formula & functional & remark & effective work function of the metal on the dielectric [eV] \\
\hline
Ba$_3$Ir on top of a-Al$_2$O$_3$ & DFT-r2SCAN & a learned potential made the glass; this method failed a lab check: effective work function on HfO₂ & 3.276 \\
crystalline MoZrN$_2$ on top of a-HfSiO$_4$, with 2 interfacial O atoms per nm² & DFT-r2SCAN & a learned potential made the glass; this method failed its lab check & 4.634 \\
largely disordered Mo3Ca on amorphous Al2O3 with 7 O/nm² between them & DFT-r2SCAN & a learned potential made the glass; this method failed its lab check & 3.394 \\
largely disordered VZr on top of a-ZrO$_2$, with 4.5 interfacial O atoms per nm² & DFT-r2SCAN & a learned potential made the glass; this method failed its lab check & 3.674 \\